Computed values

Compound & Symmetry & Case & Functional & Remark & Result \\
\hline
Ga15 Hf1 Se40 & P1 & - & r²SCAN+rVV10 & - & shear modulus 13 GPa; Young's modulus 33 GPa \\
NdSbSe & Pnma & (100) surface & r2SCAN & - & adsorption energy of whole NH3 in r2SCAN -1.01 eV \\
S5 Sb1 Sc6 & C2/m & - & r²SCAN+rVV10 & - & magnetic moment 0.00 μB per atom \\
Co1 Nb4 Si1 & P4/mcc & - & r2SCAN & - & density 7.97 g/cm³; energy above competing phases 25 meV/atom; cohesive energy 6.18 eV/atom; states at Fermi level 0.88 per eV per atom \\
Sc5NS4 & Immm & - & r²SCAN+rVV10 & - & volume 16.2 Å³ per atom \\
Ge8 Sn3 Te12 V1 & Cm & - & r²SCAN+rVV10 & - & volume 28.3 Å³ per atom \\
(211)-oriented Al2 Mg3 surface & P4$_{1}$32 & - & r2SCAN & - & surface energy 0.85 J/m² \\
(010)-oriented C3 Nb1 Ti2 surface & Pnma & - & r2SCAN & on (010), next to C and Ti & barrier to splitting adsorbed H2 in r2SCAN 0.71 eV; barrier to splitting gaseous H2 in r2SCAN 0.57 eV; energy of H2's fragments side by side in r2SCAN 0.52 eV; transition-state energy for splitting H2 in r2SCAN 0.57 eV \\
Ba1 Cu1 O4 & P$\bar{1}$ & - & r²SCAN+U & - & elongation of the equilibrium shape 1.183; flatness of the equilibrium shape 1.39; share of the equilibrium shape on its main form of face 35 %; mean surface energy of the equilibrium shape 0.37 J/m²; formation energy of a 5 nm particle -1.273 eV per atom; sphericity of the equilibrium shape 0.82 \\
dolomite-type BaTi(BO$_{3}$)$_{2}$ & - & - & r2SCAN & - & formation energy -3.05 eV per atom \\
Al2 Mn1 Rh1 & P4/mmm & - & r2SCAN & - & bulk modulus 131 GPa \\
Ag1 Au1 O4 Sr2 & C2/m & - & r2SCAN & - & depth of the self-trapped electron's level 1.07 eV; electron self-trapping energy 0.34 eV; depth of the level of an electron self-trapped on Au 1.07 eV \\